Calculated properties

According to GGA-PBEsol, tetragonal Hf3Si2 [P4/mbm, tetragonal] ((110) plane strained biaxially by -3%, remaining dimensions unchanged) has an average DOS within approximately ±0.2 eV of the Fermi level of 0.649 states/eV per atom, an E_strain of 37.04 meV per atom and an average in-plane stress (σxx + σyy)/2 (tensile > 0) of -12.11 GPa.
At the HSE level, tetragonal SrIrSn [P4/nmm, tetragonal] shows an average DOS within approximately ±0.2 eV of the Fermi level of 0.433 states/eV per atom, a G_Hill of 36.99 GPa, a modulus of elasticity (Hill average) of 91.23 GPa, an elastic stiffness constant C11 of 141.7 GPa, an elastic stiffness constant C12 of 43.45 GPa and an elastic stiffness constant C13 of 29.81 GPa.